| formula | symmetry | case | functional | remark | result |
|---|---|---|---|---|---|
| Ta3VS10 | Amm2 | - | DFT (PBEsol) | doubtful | average electron effective mass 2.16 m₀ |
| Cs2AgCrCl6 | P-3m1 | +2% uniaxial strain along [11-20] | HSE06 hybrid DFT | - | calculated electronic band gap 3.09 eV |